Simulation summary

Calculations on Cs2N3I (space group P4/mbm) with r²SCAN+D3(BJ) yield a mean electron effective mass of 0.63 electron masses. With GGA-PBEsol, we obtain for monoclinic Na2CaSnSTe3 (space group Cm, no. 8) (under biaxial strain of +3% in the (100) plane, other dimensions fixed) an energy relative to the unstrained cell of 7.262 meV/atom and a mean in-plane stress, positive in tension of 1.082 GPa. Calculations on orthorhombic ZnCuGaAl (space group Cmme, no. 67) with HSE06 (remark: doubtful: it includes the strain energy of another functional's geometry) yield a formation energy of -0.01 eV per atom. With HISS, we obtain for corundum-type gallium(III) oxide ((10-10) biaxial strain, ε = -3.6%) a theoretical band gap of 6.10 eV. In the lab, unstrained Ga2O3 (α, corundum, R-3c) shows a band gap of 5.1 eV. Calculations on orthorhombic Al3NPAs (space group Imm2, no. 44) ((001) biaxial strain, ε = -3%) with vdW-DF3-opt2 yield a volume of 16.9 Å³ per atom. Calculations on AlPS4 (space group I-4) with GGA-PBEsol (remark: without LO-TO splitting) yield a highest zone-center phonon frequency of 543 cm⁻¹. Calculations on BaSr3Mg2Sb3As (space group Cm) with HSE06 (remark: doubtful) yield a mean electron effective mass of 0.34 electron masses. Calculations on CaHfSe3 (space group P-1) with HSE06 yield a volume of 27.5 Å³ per atom. With LDA, we obtain for rhombohedral BaSr2Ga4O9 (space group R32, no. 155) a theoretical band gap of 2.15 eV. Calculations on orthorhombic LiAsCO (space group Cmcm, no. 63) with rVV10 yield a lowest optical phonon at the zone centre (negative if imaginary) of 72.17 cm⁻¹. Calculations on tetragonal ErSF (space group P4/nmm, no. 129) with WC (remark: not the ground state) yield a density of states within about 0.2 eV of the Fermi level of 5.535 states/eV per atom, a spin polarisation near the Fermi level of -98.09 % and a largest spin moment on one atom of 2.719 μB. With rVV10, we obtain for tetragonal In2GeF4 (space group I4/mmm, no. 139) an elastic Debye temperature of 226.0 K. With r²SCAN+D3(BJ)-ATM, we obtain for tetragonal zircon BVO a theoretical band gap of 2.83 eV. Calculations on trigonal AcScTeO6 (space group P312, no. 149) with HSE06 yield a theoretical smallest direct gap of 4.878 eV. Calculations on SiO2 (space group Cc) (+1.6% biaxial strain in the (010) plane) with GGA-PBEsol yield a lowest optical phonon at the zone centre (negative if imaginary) of 21.25 cm⁻¹, a mean electronic relative permittivity of 2.186 and a long-wavelength refractive index (mean over directions) of 1.478. In the lab, unstrained SiO2 (phase not stated) shows an electronic permittivity of 2.3 (from n squared). In the lab, unstrained SiO2 (tridymite, Cc) shows a refractive index of 1.47 (at 589 nm, average over directions). Calculations on rhombohedral Mg2BiSbO6 (space group R-3, no. 148) with GGA-PBEsol yield a theoretical smallest direct gap of 2.524 eV. Calculations on monoclinic CsKAuP (space group P21/m, no. 11) with r²SCAN+D3(BJ)-ATM yield a volume of 31.0 Å³ per atom. Calculations on triclinic As4O2Se3S (space group P1, no. 1) with PBEsol+D3(BJ) (remark: doubtful: this method may have relaxed the cell to another structure than the given one) yield a formation energy of -0.44 eV per atom. With GGA-PBEsol, we obtain for cubic HfNiCuIn (space group F-43m, no. 216) (remark: without LO-TO splitting) a highest zone-center phonon frequency of 183 cm⁻¹. With r²SCAN+D3(BJ), we obtain for monoclinic ZrTiTe4 (space group P2/m, no. 10) (under biaxial strain of +2.4% in the (100) plane, other dimensions fixed) a mean distance to the nearest neighbour of 2.825 Å, a shortest distance from Te to its first shell of neighbours of 2.808 Å and a longest distance from Te to its first shell of neighbours of 2.902 Å. With RPA@PBEsol, we obtain for cubic manganese disilicide (space group Fm-3m, no. 225) (remark: doubtful: it includes the strain energy of another functional's geometry) a formation energy of 0.04 eV per atom. With LDA, we obtain for tetragonal LaIrGa3 (space group I4mm, no. 107) a density of states within about 0.2 eV of the Fermi level of 0.561 states/eV per atom. Calculations on BaSrGe (space group F-43m) with GGA-PBEsol (remark: without LO-TO splitting) yield a highest zone-center phonon frequency of 109 cm⁻¹. With HSE06, we obtain for orthorhombic RaMg2Se3 (space group Immm, no. 71) a lattice constant a of 4.338 Å, a lattice constant b of 5.510 Å, a lattice constant c of 13.65 Å, a density of 5.207 g/cm³, a mean distance to the nearest neighbour of 2.756 Å and a mean distance from Se to its 2 nearest neighbours of 2.617 Å.